DFT results

Experimentally, unstrained B (β-rhombohedral, R-3m) has a hole mass of 1.8 m_e.
Q: What does TASK give for α-rhombohedral B (under uniaxial strain of -1.6% in the [11-20] direction)?
A: The mh* (harmonic average over directions) is 0.234 m0.